Computed values

Cd-doped AlP (F-43m, 6.25% of Al sites substituted, 1.5×10²¹ cm⁻³), periodic dopants in the neutral charge state, lattice vectors of the r2SCAN-relaxed undoped host, spin-orbit effects omitted by HSE06 on r2SCAN geometries (remark: not checked against measurements) => Fermi level below the valence band edge (undoped host with as many holes in rigid bands) 0.216 eV, density of states at the Fermi level (undoped host with as many holes in rigid bands) 1e+22 per eV per cm³
heavily doped AlSb (F-43m) with 1.56% substitution of Sb by Si ([Si] = 2.7×10²⁰ cm⁻³), non-SOC calculation, ordered array of charge-neutral dopants, undoped r2SCAN+rVV10 cell parameters by DFT (r2SCAN) (remark: not checked against measurements) => Fermi level below the valence band edge (undoped host with as many holes in rigid bands) 0.110 eV, density of states at the Fermi level (undoped host with as many holes in rigid bands) 3.7e+21 per eV per cm³
heavily doped InAs (F-43m) with 1.56% substitution of In by Ca ([Ca] = 2.8×10²⁰ cm⁻³), non-SOC calculation, ordered array of charge-neutral dopants, undoped r2SCAN+rVV10 cell parameters by LAK on r2SCAN geometries (remark: not checked against measurements) => Fermi level below the valence band edge (undoped host with as many holes in rigid bands) 0.111 eV, density of states at the Fermi level (undoped host with as many holes in rigid bands) 3.8e+21 per eV per cm³
Sn-doped InAs (F-43m, 6.25% of As sites substituted, 1.1×10²¹ cm⁻³), non-SOC calculation, ordered array of charge-neutral dopants, undoped r2SCAN+rVV10 cell parameters by DFT (r2SCAN) (remark: not checked against measurements) => Fermi level below the valence band edge 0.226 eV, Fermi level below the conduction band edge 0.257 eV
heavily doped SiGe (F-43m) with 3.12% substitution of Ge by Be ([Be] = 7.3×10²⁰ cm⁻³), ordered alloy, periodically repeated neutral dopants, lattice constants fixed at the undoped r2SCAN values, no SOC by HSE06 on r2SCAN geometries (remark: not checked against measurements) => Fermi level below the valence band edge 0.433 eV, Fermi level below the conduction band edge 1.391 eV
AlSb (F-43m) with Ge on 3.12% of the Sb sites (5.4×10²⁰ cm⁻³), periodic array of neutral dopants, at the undoped r2SCAN+rVV10 lattice, no spin-orbit coupling by HSE06 on r2SCAN geometries (remark: not checked against measurements) => Fermi level below the valence band edge 0.176 eV, Fermi level below the conduction band edge 1.867 eV
Ge-doped AlAs (F-43m, 6.25% of As sites substituted, 1.4×10²¹ cm⁻³), periodic dopants in the neutral charge state, lattice vectors of the r2SCAN-relaxed undoped host, spin-orbit effects omitted by TASK on r2SCAN geometries (remark: not checked against measurements) => Fermi level below the valence band edge (undoped host with as many holes in rigid bands) 0.232 eV, density of states at the Fermi level (undoped host with as many holes in rigid bands) 8.8e+21 per eV per cm³
heavily doped InSb (F-43m) with 3.12% substitution of Sb by Si ([Si] = 4.5×10²⁰ cm⁻³), non-SOC calculation, ordered array of charge-neutral dopants, undoped r2SCAN+rVV10 cell parameters by TASK on r2SCAN geometries (remark: not checked against measurements) => Fermi level below the valence band edge (undoped host with as many holes in rigid bands) 0.210 eV, density of states at the Fermi level (undoped host with as many holes in rigid bands) 3.4e+21 per eV per cm³
heavily doped GaP (F-43m) with 3.12% substitution of Ga by Mg ([Mg] = 7.7×10²⁰ cm⁻³), periodic dopants in the neutral charge state, lattice vectors of the r2SCAN-relaxed undoped host, spin-orbit effects omitted by LAK on r2SCAN geometries (remark: not checked against measurements) => Fermi level below the valence band edge 0.191 eV, Fermi level below the conduction band edge 2.426 eV
thallium-doped Si3Ge (P-4m2) containing 3.8×10²⁰ cm⁻³ of substitutional Tl_Ge (3.12% of that sublattice), ordered alloy, periodically repeated neutral dopants, lattice constants fixed at the undoped r2SCAN values, no SOC by DFT (r2SCAN) (remark: not checked against measurements) => Fermi level below the valence band edge (undoped host with as many holes in jellium) 0.187 eV
P-doped ZnSe (F-43m, 6.25% of Se sites substituted, 1.4×10²¹ cm⁻³), periodic dopants in the neutral charge state, lattice vectors of the r2SCAN-relaxed undoped host, spin-orbit effects omitted by LAK on r2SCAN geometries (remark: not checked against measurements) => Fermi level below the valence band edge (undoped host with as many holes in jellium) 0.219 eV
heavily doped BP (F-43m) with 1.56% substitution of P by C ([C] = 6.7×10²⁰ cm⁻³), periodic dopants in the neutral charge state, lattice vectors of the r2SCAN-relaxed undoped host, spin-orbit effects omitted by LAK on r2SCAN geometries (remark: not checked against measurements) => Fermi level below the valence band edge (undoped host with as many holes in rigid bands) 0.231 eV, density of states at the Fermi level (undoped host with as many holes in rigid bands) 4.5e+21 per eV per cm³
heavily doped GaSb (F-43m) with 1.56% substitution of Ga by Mg ([Mg] = 2.7×10²⁰ cm⁻³), non-SOC calculation, ordered array of charge-neutral dopants, undoped r2SCAN+rVV10 cell parameters by LAK on r2SCAN geometries (remark: not checked against measurements) => Fermi level below the valence band edge (undoped host with as many holes in jellium) 0.164 eV
zirconium-doped 2H-MoS2 (P63/mmc) at a doping concentration of 2.3×10²¹ cm⁻³ (12.5% of Mo sites), bulk layered structure, periodically repeated neutral impurities, r2SCAN+rVV10 lattice of the pure host, spin-orbit coupling not included by LAK on r2SCAN+rVV10 geometries (remark: not checked against measurements) => Fermi level below the valence band edge (undoped host with as many holes in rigid bands) 0.895 eV, density of states at the Fermi level (undoped host with as many holes in rigid bands) 1.8e+22 per eV per cm³
magnesium-doped InAlP2 (P-4m2) containing 6.8×10²⁰ cm⁻³ of substitutional Mg_Al (6.25% of that sublattice), ordered alloy, periodically repeated neutral dopants, lattice constants fixed at the undoped r2SCAN values, no SOC by HSE06 on r2SCAN geometries (remark: not checked against measurements) => Fermi level below the valence band edge (undoped host with as many holes in jellium) 0.233 eV
heavily doped InSb (F-43m) with 6.25% substitution of Sb by Ge ([Ge] = 9.0×10²⁰ cm⁻³), non-SOC calculation, ordered array of charge-neutral dopants, undoped r2SCAN+rVV10 cell parameters by LAK on r2SCAN geometries (remark: not checked against measurements) => Fermi level below the valence band edge (undoped host with as many holes in jellium) 0.303 eV
heavily doped InSb (F-43m) with 3.12% substitution of In by Be ([Be] = 4.5×10²⁰ cm⁻³), non-SOC calculation, ordered array of charge-neutral dopants, undoped r2SCAN+rVV10 cell parameters by TASK on r2SCAN geometries (remark: not checked against measurements) => Fermi level below the valence band edge (undoped host with as many holes in jellium) 0.210 eV
Si-doped BAs (F-43m, 6.25% of As sites substituted, 2.3×10²¹ cm⁻³), periodic dopants in the neutral charge state, lattice vectors of the r2SCAN-relaxed undoped host, spin-orbit effects omitted by HSE06 on r2SCAN geometries (remark: not checked against measurements) => Fermi level below the valence band edge (undoped host with as many holes in jellium) 0.612 eV
InAlP2 (P-4m2) with Be on 3.12% of the In sites (3.4×10²⁰ cm⁻³), ordered alloy, periodic array of neutral dopants, at the undoped r2SCAN lattice, no spin-orbit coupling by TASK on r2SCAN geometries (remark: not checked against measurements) => Fermi level below the valence band edge (undoped host with as many holes in jellium) 0.155 eV
heavily doped AlP (F-43m) with 3.12% substitution of Al by Cd ([Cd] = 7.6×10²⁰ cm⁻³), periodic dopants in the neutral charge state, lattice vectors of the r2SCAN-relaxed undoped host, spin-orbit effects omitted by HSE06 on r2SCAN geometries (remark: not checked against measurements) => Fermi level below the valence band edge (undoped host with as many holes in rigid bands) 0.134 eV, density of states at the Fermi level (undoped host with as many holes in rigid bands) 8.2e+21 per eV per cm³
Cd-doped GaP (F-43m, 6.25% of Ga sites substituted, 1.5×10²¹ cm⁻³), periodic dopants in the neutral charge state, lattice vectors of the r2SCAN-relaxed undoped host, spin-orbit effects omitted by TASK on r2SCAN geometries (remark: not checked against measurements) => Fermi level below the valence band edge (undoped host with as many holes in rigid bands) 0.356 eV, density of states at the Fermi level (undoped host with as many holes in rigid bands) 6.9e+21 per eV per cm³
heavily doped AlP (F-43m) with 3.12% substitution of Al by Zn ([Zn] = 7.6×10²⁰ cm⁻³), periodic dopants in the neutral charge state, lattice vectors of the r2SCAN-relaxed undoped host, spin-orbit effects omitted by DFT (r2SCAN) (remark: not checked against measurements) => Fermi level below the valence band edge (undoped host with as many holes in jellium) 0.129 eV
BAs (F-43m) with Cd on 3.12% of the B sites (1.1×10²¹ cm⁻³), periodic array of neutral dopants, at the undoped r2SCAN lattice, no spin-orbit coupling by DFT (r2SCAN) (remark: not checked against measurements) => Fermi level below the valence band edge (undoped host with as many holes in rigid bands) 0.391 eV, density of states at the Fermi level (undoped host with as many holes in rigid bands) 4.7e+21 per eV per cm³
beryllium-doped GaAlAs2 (P-4m2) containing 6.8×10²⁰ cm⁻³ of substitutional Be_Al (6.25% of that sublattice), ordered alloy, periodically repeated neutral dopants, lattice constants fixed at the undoped r2SCAN values, no SOC by DFT (r2SCAN) (remark: not checked against measurements) => Fermi level below the valence band edge (undoped host with as many holes in jellium) 0.185 eV